Simulation summary

We ran r2SCAN on vacancy-mediated lanthanum diffusion in titanium silicon carbide [P6_3/mmc] (on the Si sublattice, in a pair with one Si vacancy) (remark: this method missed its lab check) and found that its activation energy of diffusion at a fixed vacancy concentration is 0.60 eV.